Simulation summary

ScHoS3 in R32 by r2SCAN (remark: 4f moments left out) -> magnetization M 0.00 Bohr magnetons per atom
RhRuMnGe in P4/nmm by r2SCAN -> magnetization M 1.02 Bohr magnetons per atom
FeNbSb in P63mc by r2SCAN -> magnetization M 0.00 Bohr magnetons per atom
Mn2Sr2O5 in Pbam by PBE -> magnetization M 0.00 Bohr magnetons per atom
MoV2O8 in C2/m by r2SCAN -> magnetization M 0.00 Bohr magnetons per atom
GdTeI6 in P1 by r2SCAN -> magnetization M 0.88 Bohr magnetons per atom
WKF7 in R3m by PBE -> magnetization M 0.00 Bohr magnetons per atom
Pt3MgSr2 in R-3m by PBE -> magnetization M 0.00 Bohr magnetons per atom
Fe2Na10O7 in Cm by r2SCAN -> magnetization M 0.00 Bohr magnetons per atom
Mg2ScAlTe5 in P3m1 by r2SCAN -> magnetization M 0.00 Bohr magnetons per atom
MnC3S in Pmm2 by r2SCAN+rVV10 -> magnetization M 0.00 Bohr magnetons per atom
C4N3Cl7 in Pm by r2SCAN+D4 -> magnetization M 0.00 Bohr magnetons per atom
TiLi3CsS4 in R3m by r2SCANh -> magnetization M 0.00 Bohr magnetons per atom
Gd2Ru2In in Immm by r2SCAN -> magnetization M 2.83 Bohr magnetons per atom
MnCo4Cd in F-43m by r2SCAN -> magnetization M 1.84 Bohr magnetons per atom
OsGaSr2O6 in I4/m by r2SCAN -> magnetization M 0.00 Bohr magnetons per atom
Sc4Pt6Al7 in Im-3m by PBE -> magnetization M 0.00 Bohr magnetons per atom
K2WTcO6 in Fm-3m by r2SCAN -> magnetization M 0.00 Bohr magnetons per atom
SnPd2Y in Fm-3m by PBE -> magnetization M 0.00 Bohr magnetons per atom
Rh4Ru6Li5Si5 in I4/mmm by r2SCAN -> magnetization M 0.00 Bohr magnetons per atom
SmNaS2 in P-3m1 by vdW-DF-cx (remark: 4f moments left out) -> magnetization M 0.00 Bohr magnetons per atom
Al2Na2Sb2O7 in P321 by PBE -> magnetization M 0.00 Bohr magnetons per atom
LiMo2O5(AsO4) in Pmmn by r2SCANh -> magnetization M 0.00 Bohr magnetons per atom
FeNiCuTl2S4 in P4222 by HSE06+D3 -> magnetization M 0.00 Bohr magnetons per atom